{"formula": "RaFeRuO6", "sg": "P312, no. 149", "xc": "r2SCAN+U", "average Bader charge of Ra [e]": 1.75, "average Bader charge of Fe [e]": 1.97, "average Bader charge of Ru [e]": 2.14, "average Bader charge of O [e]": -0.98}
{"formula": "RuRh7Pt4", "sg": "P-3m1, no. 164", "xc": "DFT (r2SCAN)", "calculated band gap [eV]": 0.00}
{"formula": "Li2Ca", "sg": "Fd-3m, no. 227", "xc": "DFT (r2SCAN)", "⟨V_Bader⟩(Li) [Å^3]": 4.9, "⟨V_Bader⟩(Ca) [Å^3]": 35.0}
{"formula": "Nb4SnGeB2", "sg": "P-6m2, no. 187", "xc": "DFT (r2SCAN)", "ρ × λ (worst axis) [×10⁻¹⁶ Ω m²]": 21.2}
{"formula": "In(NH3)2F3", "sg": "C2/m", "xc": "r2SCAN+rVV10", "calculated minimum vertical gap between the valence and conduction bands [eV]": 5.43}
{"formula": "La3GdN4", "sg": "P1, no. 1", "xc": "r2SCAN shifted to the HSE06 gap", "calculated E_onset − E_g [eV]": 0.07, "direct absorption edge (α = 10 μm⁻¹) [eV]": 2.02, "α_dir(589 nm) [per μm]": 12, "ideal solar cell efficiency for a 0.5 μm thick absorber with direct absorption only [%]": 28.0}
{"formula": "URhGa", "sg": "P-62m, no. 189", "xc": "DFT (r2SCAN)", "uranium 6d density of states at the Fermi energy per eV per uranium atom": 0.36, "uranium 5f density of states at the Fermi energy per eV per uranium atom": 1.38, "rhodium 4d density of states at the Fermi energy per eV per rhodium atom": 0.20, "gallium 4s density of states at the Fermi energy per eV per gallium atom": 0.019, "gallium 4p density of states at the Fermi energy per eV per gallium atom": 0.28}
{"formula": "Sc2Ni3Zn2", "sg": "R-3m", "xc": "DFT (r2SCAN)", "ΔH_f [eV per atom]": -0.37}